First-principles data

Crystal, Space group, Method, Electronic density of states near the Fermi level (within about 0.4 eV) [states/eV per atom]
Mg6Si2N, No. 225, DFT-r2SCAN, 0.343